| compound | symmetry | functional | work function φ [eV] |
|---|---|---|---|
| orthorhombic TiRhSi(0 1 2) surface | No. 62 | r²SCAN | 4.16 |
| tetragonal Ta2Mo(1 0 5) surface | No. 139 | r2SCAN+rVV10 | 4.42 |